Computed values

We ran DFT-PBEsol on AlIn2GaPAs3 (Pm) and found that its energy of mixing from In3GaPAs3 and Al3GaPAs3 in the Pm structure is 5.278 meV/atom.